DFT results

Q: What does HSE06 hybrid DFT give for ZnSnGeO5 (space group Pnnm, orthorhombic)?
A: The theoretical band gap Eg is 2.6 eV.

Q: What does r2SCAN+rVV10 give for BiZn3O3F5 (space group P2/m, monoclinic)?
A: The theoretical density is 6.38 g/cm^3 and the atomisation energy per atom is 3.73 eV per atom.